Computed values

crystal & symmetry & system & theory & remark & result \\
\hline
InGaZnO$_4$ (amorphous) & - & Ga atom (bonded to 4 O; 3.27 Å from the defect) at an O vacancy holding two H (charge 0; as two H on metals; the missing O was bonded to 1 In, 1 Ga and 1 Zn; nearest metals Ga at 1.8 Å, Zn at 2.2 Å, In at 2.3 Å, Zn at 2.8 Å and Ga at 3.6 Å) & HSE06 on r2SCAN geometries & such values missed their lab check; a learned potential made the glass; includes a lasting rearrangement of the glass & ⁷¹Ga NMR quadrupolar coupling parameter C_Q -5.8 MHz \\
gaseous Ta(O)Me & - & name: methyloxotantalum & r2SCAN-D4//ωB97X-D3(BJ) & not checked against measurements; lacks the spin-orbit correction & E(neutral) − E(anion) at the anion's equilibrium geometry 1.17 eV \\
AlTa$_2$C & P6$_3$/mmc, hexagonal & Co diffusion via vacancies, substituting for Al, as a complex with a vacant Al site & r2SCAN & this method missed its lab check; a lower path may be missing; diffusion in real samples may be far faster & activation energy for diffusion including the vacancy formation energy relative to bulk aluminum 3.94 eV \\
gaseous CuF(vtms)⁻ & - & doublet, anion of: fluoro(vinyltrimethylsilane)copper & ωB97X-D3(BJ) & - & ZPE 4.186 eV \\
TiN (100), bare & - & reaction [C5HF6O2]* + Ru(tmm)(CO)3 → [C5HF6O2]Ru(tmm)(CO)2* + CO (Ru(tmm)(CO)3 = tricarbonyl(trimethylenemethane)ruthenium) at a full inhibitor layer of hexafluoroacetylacetone (enol) (bound by Hhfac → C5HO2F6* + ½ H2; 2.8 per nm²), less one molecule per cell,, supercell area 1.78 nm², p$_{gas}$ = 10 Pa & transition-state theory on optB88-vdW//r2SCAN+rVV10 & not checked against measurements; a structure isn't fully relaxed; from a constrained structure, not a true saddle; its electronic state is in doubt; with estimated vibrations & base-10 logarithm of the unimolecular rate constant from the adsorbed state in s⁻¹ at 250 °C -19.3 \\
a Si dangling bond (backed by two O and one Si) near the interface of SiO2 on Si0.75Ge0.25(110) strained to Si & - & 1.4 Å into the amorphous SiO2 from interface 1, total charge 0, reaction: Si-H + HF → Si-F + H2 & HISS + transition-state theory with a kT/h prefactor & one path at one site in one model; the products have a lower arrangement; not checked against measurements & log10 of the ZPE-corrected reverse rate constant in s⁻¹ at 125 °C -15.2; log10 of the ZPE-corrected reverse rate constant in s⁻¹ at 400 °C -3.5 \\
AlIr & Pm$\bar{3}$m, cubic & freestanding nanowire (growth direction [111], diameter 1.56 nm), longitudinal transport at 300 K, one 74-atom Al$_{37}$Ir$_{37}$ unit per period & RPBE on rescaled r2SCAN geometries & not checked against measurements; the k-mesh may miscount a channel & ballistic Landauer conductance 9.92 G₀; ballistic conductance per unit area 0.392 ×10¹⁵ S/m²; ballistic G/A as a fraction of the bulk value 1.20; σ/σ$_{bulk}$ in the constant relaxation time approximation with τ = τ$_{bulk}$ 0.471 \\
β-Si$_3$N$_4$(0001) with a NH$_2$ coverage of 6.0 nm⁻² and a NH coverage of 6.0 nm⁻² & - & etch step (*N)SiF3 + HF(g) + NH3(g) → *NH + NH3(g) + SiF4(g) (HF breaking the last Si-N back bond, with NH3 as the proton's relay; once the site has reacted with 2 HF; the site also has a dative bond), surface unit cell of 1.50 nm² & ωB97M-V//r2SCAN+rVV10 with a CCSD(T) cluster correction & not checked against measurements; the reference surface relaxed to a lower form & initial-state coadsorption energy E$_{coads}$ for both molecules (negative values indicate binding) -1.09 eV; overall reaction energy, separated reactants to separated products -0.63 eV; E(adsorbed products) − E(separated reactants) -1.83 eV; desorption energy of the two gaseous products together 1.20 eV \\
alpha-quartz silica & - & B$_\text{Si}$-B$_\text{Si}$ pair, charge -1, spin 1/2, about C1 symmetry, nucleus: B with 4 O at 1.43 to 1.59 Å, part of the defect, 1.59 Å from the atom with the most spin & HSE06 & in a test radical the isotropic part was over 25% off the all-electron value & boron-11 hyperfine tensor eigenvalue closest to zero -9.27 MHz; intermediate-magnitude principal value of A(¹¹B) -18.2 MHz; largest-magnitude principal value of A(¹¹B) -19.9 MHz; part of the ¹¹B hyperfine constant a$_{iso}$ due to core-electron spin polarization 1.72 MHz \\
CCHCHCCHCHCHCO(a) → CHCHCHCCHCHC(a) + CO(a) on the rhodium (211) surface & - & - & optB88-vdW//rev-vdW-DF2 & the same calculation in rev-vdW-DF2 missed its lab check & intrinsic activation energy of the surface step, from the adsorbed reactant 0.30 eV \\
Ga$_2$O$_3$ (amorphous) & - & O atom (neighbours Ga at 1.86 Å (which has 4 O), Ga at 1.87 Å (3 O), Ga at 1.95 Å (5 O); 2.95 Å from the defect) at an O vacancy (charge +1; the missing O was bonded to 3 Ga; nearest metals Ga at 1.7 Å, Ga at 2.5 Å, Ga at 2.6 Å, Ga at 3.6 Å and Ga at 3.6 Å) & r2SCAN & not checked against measurements; a learned potential made the glass; this form is never the stable one in HSE06 & contact hyperfine parameter for O-17 -75.0 MHz; smallest-magnitude principal value of the ¹⁷O hyperfine tensor -66.0 MHz; ¹⁷O hyperfine coupling A$_{yy}$ (intermediate-magnitude principal value) -66.4 MHz; ¹⁷O hyperfine coupling A$_{zz}$ (largest-magnitude principal value) -92.5 MHz \\
pristine aluminum (111) substrate & - & Ga atom (in C2H6Ga; bonded to 2 C, and to 2 Al of the surface) of reacted GaMe3 (split into C2H6Ga (on Al) and CH3 (on Al)), adsorption density 0.91 nm⁻² & r2SCAN ΔSCF on r2SCAN+rVV10 geometries & its lab check passed, but had no case like this; its calibration, in a metal, may not carry over; other products may be lower & Ga 2p3/2 XPS peak position on a Fermi-referenced binding-energy scale calibrated with one measured line 1116.19 eV \\
clean (110) surface of tungsten & - & inhibitor layer of diethyl disulfide (bound by Et2S2 → 2 C2H5S*), 1.48 nm² surface unit cell & optB88-vdW//r2SCAN+rVV10 & r2SCAN+rVV10 missed its lab check on layers' densities and losses & maximum coverage before sites run out or added molecules gain over 2.1 eV less than the first 2.7 molecules per nm² \\
hafnon (hafnium silicate) & - & Sb$_\text{Hf}$, ground-state structure at each charge state q & HSE06 & not checked against measurements & relaxation volume for q = +1, E$_F$ at the VBM -4.7 Å^3; trace of the relaxation volume tensor for q = +1, E$_F$ at the CBM -0.7 Å^3; ∂E^f/∂ε$_{biax}$, (001) plane, tensile ε > 0, q = +1, E$_F$ = VBM 124 meV/%; strain derivative of the defect formation energy under uniaxial tension along [100], charge state +1, Fermi level at the VBM 59 meV/% \\
fluorinated α-phase Al$_2$O$_3$(0001) with 10.2 F per square nanometre & - & reaction Al* + 3 F* + C2H6(g) → Al vacancy + AlF2(C2H5)(g) + HF(g) at a top Al atom (originally bonded to 3 F and 3 O), after surface restructuring, in a cell of 1.37 nm² & rev-vdW-DF2//r2SCAN+rVV10 & r2SCAN+rVV10 missed its lab check on which materials etch; the starting site has a lower form; the surface has many rebuilt forms, and lower ones may exist & overall energy of reaction per atom etched 5.78 eV \\
MoCp2 adsorbed on Mo/N-terminated β-Mo2N(001) & - & - & r2SCAN+rVV10//rev-vdW-DF2 & the same calculation in rev-vdW-DF2 missed its lab check & formation energy referenced to solid Mo and gas-phase CH$_4$ and H$_2$ 10.03 eV \\
otherwise H-covered Si(001)-2×1 & - & band of the rock of SiH3 bonded to Ge (2 modes per cell) at the reacting site after the step SiH4(g) → SiH3* + H* (at the two atoms of one dimer (bare Si and bare Ge)), 2.4 nm² cell & r2SCAN+rVV10 & not checked against measurements; this method's intensities are noisy on Si and Ge, and weak ones by twofold or more; the product may have lower forms & integrated IR absorption intensity per cell, polarised along the surface normal 0.9 km/mol \\
dissociation of MoOCl(OH) into MoO(OH) and Cl in the gas phase & - & - & CCSD(T)//ωB97X-D3(BJ) & not checked against measurements; some of this molecule's thresholds have a large triples correction & bond cleavage energy at 0 K 4.27 eV \\
loss of the acetylacetonate ligand from Al(CH$_3$CH(CH$_2$)CH$_3$)(acac)* to give Al(CH$_3$CH(CH$_2$)CH$_3$)* and acac* on Al/Ni-terminated NiAl(110) & - & acac: acetylacetonate & RPBE//rev-vdW-DF2 & DFT didn't follow the whole path & intrinsic activation energy of the surface step, from the adsorbed reactant 1.07 eV \\
gas-phase dissociation HfCp(OH)2⁻ → Hf(OH)2 + Cp⁻ & - & - & ωB97M-V//ωB97X-D3(BJ) & not checked against measurements & dissociation energy at 0 K 2.42 eV \\
bare TiN(100) substrate compared with an amorphous Si$_3$N$_4$ substrate exposing 4.3 NH$_2$ and 4.3 NH sites per nm² & - & initial uptake of tricarbonyl(2,3-dimethylbutadiene)ruthenium after the inhibitor acetic acid (100 Pa; a full layer wherever it stays), P$_{prec}$ = 10 Pa & transition-state theory on optB88-vdW//r2SCAN+rVV10 (no better than guessing on published processes) & r2SCAN+rVV10 missed its lab check on sticking probabilities; first steps on ideal surfaces, not a film's selectivity; one patch of a glass that a learned potential made; the slab has a lower form; this approach missed its lab check on selectivity; uptake on Si3N4 may be too low; uptake on TiN(100) may be too low & log10 of the uptake rate ratio, TiN(100) versus Si$_3$N$_4$, 150 °C -22.2; log10 of the uptake rate ratio, TiN(100) versus Si$_3$N$_4$, 250 °C -17.8; log10 of the uptake rate ratio, TiN(100) versus Si$_3$N$_4$, 350 °C -14.1 \\
short-circuited Au(111)/Pca2_1-Hf$_{0.5}$Zr$_{0.5}$O$_2$(001)/Au(111) heterostructure & - & 8-cation-layer film, cation-ordered, fcc Au electrodes strained to the film's lattice, monodomain, sharp interfaces, polarization referenced to the cubic fluorite phase & PBEsol on r2SCAN+rVV10 geometries & the same calculation in HSE06 missed its lab check; an electrode reconstructed & Schottky barrier for electrons Φ$_{Bn}$ (P away from the contact) 2.59 eV; E$_C$ − E$_F$ at the interface that the polarisation points towards 2.55 eV; p-type Schottky barrier with polarisation pointing away from the interface 1.51 eV; hole injection barrier at the electrode to which the polarization points 1.56 eV \\
reaction Ru(C2H5)Cp(CO)2* → Ru(C2H4)Cp(CO)2* + H* on Ru(0001) precovered with 5.0 O per nm² & - & 1.59 nm² surface supercell & harmonic transition-state theory on r2SCAN+rVV10//rev-vdW-DF2 & the same calculation in rev-vdW-DF2 missed its lab check on clean surfaces' barriers; may be too fast, as any rise to the separated fragments isn't counted & log10(k$_f$/s⁻¹) at 200 °C 4.8; log10(k$_f$/s⁻¹) at 300 °C 6.1; log10(k$_f$/s⁻¹) at 400 °C 6.9; log10 of the reactive uptake coefficient at 300 °C, excluding site blocking by the layer 0.0 \\
charge-compensated wurtzite Ga$_{0.75}$Sc$_{0.25}$N with 4.17% of the cation sites and 4.17% of the N sites vacant & - & zero stress, single Ga$_{34}$Sc$_{12}$N$_{46}$ SQS, lowest-energy unconstrained switching path found, 48 f.u. reversed & r2SCAN & not checked against measurements & polarisation switching barrier 93.0 meV per formula unit \\
CH$_3$I_ads → CH$_3$_ads + I_ads step on the Ru/Si-terminated surface of CsCl-type RuSi(110) & - & - & rev-vdW-DF2 & not checked against measurements & reaction energy relative to isolated adsorbed species, without coadsorbate interactions -0.80 eV \\
AlScAu$_2$ & Fm$\bar{3}$m, cubic & at the r2SCAN equilibrium geometry & HSE06 + Boltzmann transport with a constant mean free path & the same calculation in r2SCAN missed its lab check & low-field ordinary Hall constant at 295 K (positive if hole-like) 1.47 ×10⁻¹⁰ m³/C \\
clean Si-Co-Si trilayer-terminated CoSi$_2$(111) & - & C atom (bonded to H, 2 C and Hf; one of 5 alike) of intact adsorbed HfCp(NMe2)3, adsorption density 0.91 nm⁻² & RPBE ΔSCF on r2SCAN+rVV10 geometries & not checked against measurements; the hole is probably overscreened in this small cell; a charge-transfer final state, so the main line may lie higher & core-level C 1s binding-energy shift (relative to C bonded to H, 2 C and Hf in gaseous HfCp(NMe2)3, after adding the adsorbate-free surface's work function) 0.35 eV \\
surface reaction PO(ads) → O(ads) + P(ads) on Al-terminated θ-CuAl$_2$(001) & - & - & r2SCAN+rVV10//rev-vdW-DF2 & not checked against measurements & reaction energy relative to isolated adsorbed species, without coadsorbate interactions -1.88 eV \\
isolated neutral Na–Ag atom pair & - & for the lowest-energy unrestricted determinant found & scalar-relativistic r2SCAN & - & mean-square total spin ⟨S²⟩ at a distance of 1.1 Å 0.70; mean-square total spin ⟨S²⟩ at a distance of 1.2 Å 0.33; mean-square total spin ⟨S²⟩ at a distance of 1.3 Å 0.00; mean-square total spin ⟨S²⟩ at a distance of 1.4 Å 0.00; mean-square total spin ⟨S²⟩ at a distance of 1.5 Å 0.00; mean-square total spin ⟨S²⟩ at a distance of 1.6 Å 0.00 \\
P42/nmc-phase HfO$_2$ with 6.25% Gd and 3.12% Ce cation substitution, compensated by vacancies on 1.56% of the O sites & - & 0 GPa, Hf$_{29}$Gd$_2$CeO$_{63}$ quasirandom supercell, single configuration & PBEsol & the same calculation in r2SCAN+rVV10 missed its lab check & relative energy with respect to the ferroelectric Pca2_1 phase 27.6 meV per formula unit \\
amorphous Ta2O5 with 4.7 OH per nm² & - & (cyclopentadienyl)trimethoxohafnium adsorbed, 1.27 nm² cell & ωB97M-V//r2SCAN+rVV10 & not checked against measurements; includes a rearrangement of the surface; one patch of a glass that a learned potential made; the slab has a lower form & molecular E$_{ads}$, negative for exothermic adsorption -2.50 eV \\
Al$_3$Ni$_2$Lu & P6/mmm, hexagonal & at the r2SCAN equilibrium geometry & PBEsol & - & average Fermi velocity 5.63 ×10⁵ m/s \\